First-principles data

1. bixbyite indium oxide, vacancy–tin defect pair (V_O–Sn_In), 6-fold O-coordinated In site, mean distance 2.19 Å, total magnetic moment 0 μB for q = +3 and 1 μB for q = +2: DD-r2SCAN (remark: one charge is never the lowest (negative U); the pair isn't bound at some charges) mass-weighted lattice relaxation ΔQ between the +3 and +2 charge states 2.50 amu^½ Å, peak atomic displacement for the +3/+2 charge-state pair 0.17 Å
2. 4H-silicon carbide, fluorine–carbon defect pair (F_C–C_Si), h site of Si, k site of C, net magnetization 0 μB in the +3 charge state and 1 μB in the +2 charge state, +3 charge state in a metastable structure: DD-r2SCAN mass-weighted lattice relaxation ΔQ between the +3 and +2 charge states 0.64 amu^½ Å, peak atomic displacement for the +3/+2 charge-state pair 0.06 Å